crystal; space group; functional; remark; result; experimental value
orthorhombic YNi5B2 (103) surface; #71; r²SCAN; on (103), S next to Ni, H to B and Ni; energy of H2S's fragments side by side in r2SCAN -1.62 eV; -
rock-salt LaN; Fm-3m; r²SCAN; -; "density 6.80 g/cm³; energy above competing phases 12 meV/atom; cohesive energy 5.88 eV/atom"; density = 6.73 g/cm³, cohesive energy = 1205 kJ/mol (heats of formation)